[GGA-PBE] α-Ti, +0.8% biaxial strain parallel to (0001): density of states within about 0.2 eV of the Fermi level = 1.087 states/eV per atom, energy relative to the unstrained cell = 0.421 meV/atom, mean in-plane stress, positive in tension = 1.576 GPa
[GGA-PBEsol] Nb [Fm3̄m, no. 225]: density of states within about 0.2 eV of the Fermi level = 1.500 states/eV per atom, mean Fermi velocity = 5.011 10⁵ m/s
[GGA-PBEsol] TaWSe₄, freestanding sheet: density of states within about 0.2 eV of the Fermi level = 0.553 states/eV per atom
[r²SCAN] CoRuAl₂ [P4/mmm, no. 123], +3% [001] uniaxial strain: density of states within about 0.2 eV of the Fermi level = 0.435 states/eV per atom, mean Fermi velocity = 4.887 10⁵ m/s